amorphous Ga2O3, O atom (neighbours Ga at 1.81 Å (which has 4 O), Ga at 1.89 Å (5 O), Ga at 1.94 Å (5 O)), defect-free, quenched sample 5 / LAK ΔSCF on r2SCAN geometries (remark: not checked against measurements; a learned potential made the glass) / O 1s core-level shift (CLS) from the mean O binding energy in the pristine film -0.73 eV
bare Ir(111) slab, O atom (in C5H7O2; bonded to C, and to Ir of the surface; O-C 1.25 Å, O-surface Ir 2.14 Å) of the adsorbed product of the step Cu(acac)2 → Cu(acac)* + acac*, coverage 0.98 per nm² / r2SCAN ΔSCF on r2SCAN+rVV10 geometries (remark: not checked against measurements; the product may have lower forms) / shift in O 1s core ionisation energy (binding energy plus adsorbate-free surface work function) relative to oxygen attached to 2 H in H₂O gas -3.04 eV / oxygen 1s chemical shift (initial-state part, relative to oxygen bonded to 2 H in H₂O vapour, after adding the work function of the surface without adsorbates) 2.23 eV / final-state (FS) term of the O 1s CLS (ref. O bound to 2 H in H₂O gas, adsorbate-free surface WF added) -5.27 eV
a-Al₂O₃/a-In₃GaZn₂O₈ stack, O atom (bonded to 1 H at 0.98 Å, 1 Zn at 2.00 Å and 2 In at 2.11 to 2.50 Å; bonded to the added H; 6.6 Å into the amorphous In3GaZn2O8 from the other interface) at W on In's site with added H (charge +4; 7.1 Å into the amorphous In3GaZn2O8 from the interface) in a stack / PBEsol ΔSCF on HSE06 geometries (remark: atoms' shifts narrowly missed their lab check; one small model of the interface; includes a wider rearrangement of the stack) / O 1s binding energy shift with respect to the same atom without the defect 2.66 eV / O 1s chemical shift due to initial-state effects, relative to the same atom in the defect-free system 2.09 eV / final-state contribution to the O 1s core-level shift relative to the same atom without the defect 0.57 eV
Hf₀.₅Zr₀.₅O₂/SiO₂ gate stack on Si(001), O atom (bonded to 3 Zr at 2.04 to 2.48 Å; 2.4 Å from the defect's centre; 3.7 Å into the amorphous Hf0.5Zr0.5O2 from the SiO2/Hf0.5Zr0.5O2 interface nearest the channel's lower face) at an O vacancy (charge 0; 2.8 Å into the amorphous Hf0.5Zr0.5O2 from the SiO2/Hf0.5Zr0.5O2 interface nearest the channel's lower face) in a stack / r2SCAN ΔSCF on HSE06 geometries (remark: atoms' shifts narrowly missed their lab check; one small model of the interface; a final state kept from drawing electrons into an empty level; includes this model's interface dipole) / O 1s XPS peak shift on the binding-energy scale, measured from the mean position inside the defect-free amorphous SiO₂ covering the top of the channel -1.75 eV